First-principles data

At the MACE-MPA-0 (machine-learned potential) level, NiCu [Pm-3m] shows an E − E(CuPt-type) of 75.81 meV atom⁻¹.

At the GGA-PBEsol level, TiIn [P-6m2, No. 187] (remark: doubtful: it includes the strain energy of another functional's geometry) shows an E − E(CuPt-type) of -15.27 meV atom⁻¹.